monoclinic europium calcium oxyborate (Ca4EuO(BO3)3) in Cm was studied in HSE06, where its calculated bandgap equals 3.48 eV.

hexagonal Zr3N2S in P6_3/mmc was studied in r2SCAN, where its Drude plasma frequency equals 3.22 eV, its Fermi velocity vF (rms) equals 4.67 ×10⁵ m/s, its ρ0λ product equals 24.3 ×10⁻¹⁶ Ω m², its minimum plasma frequency equals 3.09 eV, its ωp,max equals 3.47 eV and its ρλ along the most favorable axis equals 23.8 ×10⁻¹⁶ Ω m².